Calculated properties

- F-terminated m-HfO2(-111) (18.3 F nm⁻²), surface Hf atom (bonded to 4 F and 4 O; 2.2 Å below the adsorbate-free surface's top heavy atom) beside intact adsorbed SiHMe3, at a coverage of 0.76/nm²: r²SCAN ΔSCF on r²SCAN+rVV10 geometries (remark: its lab check passed, but had no case like this; the surface is metastable, as it has a lower form; its calibration, in a metal, may not carry over; a bond of the surface opens; less sure for a transition metal in a compound) Hf 4f7/2 core-level binding energy (CLBE, from the surface's pre-adsorption vacuum level, aligned to one measured peak) 24.79 eV